DFT results

Within HSEsol, a (11-20)-oriented rhombohedral La<sub>2</sub>SbSe surface [R-3m, #166] (6.6 Å thick) is found to have a WF of 3.19 eV.
Within DFT-PBEsol, the (010) surface of Ru2PtGa3 [Cmmm] (12.7 Å film) is found to have a WF of 4.83 eV.
A (100) slab of tetragonal BaAu<sub>2</sub>AgGa intermetallic [I-4m2, #119] (4.4 Å thick) was studied in DFT-PBEsol, where its WF equals 3.12 eV.
A (11-20) surface slab of RuCo<sub>2</sub>PtAl<sub>4</sub> intermetallic (~8 Å thick ({110} of the parent cubic lattice)) was studied in hybrid DFT (HSE06), where its WF equals 4.81 eV.
Within MS-B86bl, a (001) surface slab of ZrTiSn intermetallic (thickness: approx. 8 Å, indexing: ordered cell) (remark: doubtful) is found to have a WF of 3.23 eV.
Within MS0, a (11-20) slab of rhombohedral BaNiCu<sub>2</sub> intermetallic [R3m, #160] (10.4 Å thick) is found to have a WF of 2.61 eV.
Within hybrid DFT (HSE06), a (100) slab of tetragonal AgCuSn intermetallic [I4/mmm, #139] (8.2 Å thick) is found to have a WF of 4.33 eV.
Within DFT (r2SCAN), a (10-10) slab of rhombohedral Sc<sub>4</sub>Au<sub>3</sub>Sn intermetallic [R-3m, #166] (5.6 Å thick) is found to have a WF of 3.86 eV.
Within DFT (LDA), the (010) surface of Ag7Cu2 [P-1] (9.6 Å film) is found to have a WF of 4.32 eV.
Within BEEF-vdW, a (001) slab of monoclinic Ir<sub>2</sub>In<sub>5</sub> intermetallic [C2/c, #15] (7.6 Å thick) is found to have a WF of 4.33 eV.
Within hybrid DFT (HSE06), a (001) surface slab of Sc<sub>3</sub>Ir<sub>2</sub>Ga<sub>4</sub> intermetallic (≈14-Å-thick layer with the outermost Ga substituted by Al, indices in the ordered crystal's lattice basis) is found to have a WF of 4.30 eV.
a (010)-oriented orthorhombic sodium ozonide surface [Imm2, #44] (13.5 Å thick) was studied in DFT (LDA), where its WF equals 5.46 eV.
Within DFT-PBEsol, a (11-20) slab of rhombohedral Ta<sub>3</sub>Ru<sub>4</sub>Al intermetallic [R-3m, #166] (6.6 Å thick) is found to have a WF of 4.72 eV.
Within hybrid DFT (HSE06), the (11-20) surface of LaPtPdIn [P-6m2] (9.2 Å film) is found to have a WF of 3.58 eV.
The (10-11) surface of Co5Ge3 [P63/mcm] (7.4 Å film) was studied in DFT (r2SCAN), where its WF equals 4.46 eV.
Within hybrid DFT (HSE06), the (100) surface of Y3IrO [Cmcm] (5.5 Å film) is found to have a WF of 3.12 eV.